Ba1 O6 Sr1 Ti2 in P4/mmm, P4/mmm ordering, 33% unlike pairs
functional: GGA-PBE
total energy with respect to the Fm-3m-ordered phase: -6.746 meV/atom

Ca2TiSiO6 in P4/mmm, P4/mmm order with 67% unlike pairs
functional: RPBE
remark: doubtful: it includes the strain energy of another functional's geometry
total energy with respect to the Fm-3m-ordered phase: 26.87 meV/atom

Co1 Ru2 Sn1 in P4$_{2}$/mmc
functional: optB88-vdW
remark: doubtful: it includes the strain energy of another functional's geometry
total energy with respect to the Fm-3m-ordered phase: 60.90 meV/atom

Mn1 Ni2 Si1 in P4$_{2}$/mmc
functional: PW91
remark: not the ground state; doubtful: it includes the strain energy of another functional's geometry
total energy with respect to the Fm-3m-ordered phase: 87.33 meV/atom

Ag2 Li1 Sn1 in P4/mmm
functional: DFT-LDA
remark: doubtful: it includes the strain energy of another functional's geometry
total energy with respect to the Fm-3m-ordered phase: 37.69 meV/atom

Hf1 O6 Sr2 Ti1 in P4/mmm, P4/mmm ordering, 33% unlike pairs
functional: PET-MAD-S 1.6 (machine-learned potential)
total energy with respect to the Fm-3m-ordered phase: 14.75 meV/atom

Sr2ZrTiO6 in P4/mmm, P4/mmm order with 33% unlike pairs
functional: GGA-PBE
remark: doubtful: it includes the strain energy of another functional's geometry
total energy with respect to the Fm-3m-ordered phase: 18.51 meV/atom

Ba2 O6 Sb1 Sc1 in P4/mmm, P4/mmm ordering, 33% unlike pairs
functional: r²SCAN0
remark: doubtful: it includes the strain energy of another functional's geometry
total energy with respect to the Fm-3m-ordered phase: 94.45 meV/atom

Cs2PbSnBr6 in P4/mmm, P4/mmm order with 67% unlike pairs
functional: GGA-PBEsol
total energy with respect to the Fm-3m-ordered phase: 0.281 meV/atom

Bi1 Cs2 I6 Na1 in P4/mmm, P4/mmm ordering, 33% unlike pairs
functional: GGA-PBE
total energy with respect to the Fm-3m-ordered phase: 46.53 meV/atom